First-principles data

## RbPtF$_6$ (P$\bar{1}$, No. 2)
r²SCAN results
net spin moment: 0.12 μB/atom

## K$_4$TlF$_5$ (I4/m, No. 87)
r²SCAN results
average electron effective mass: 1.10 m₀

## K$_2$SrGeCl$_6$ (R3, No. 146)
r²SCAN+rVV10 results
nearest-neighbour Ge–Cl distance: 2.65 angstrom
nearest-neighbour Sr–Cl distance: 2.85 angstrom
nearest-neighbour K–Cl distance: 3.08 angstrom

## Rb$_3$Zn$_2$NiF$_9$ (P$\bar{3}$m1, No. 164)
HSE06 results
maximum magnitude of the atomic-sphere moment μ(Ni): 1.77 μB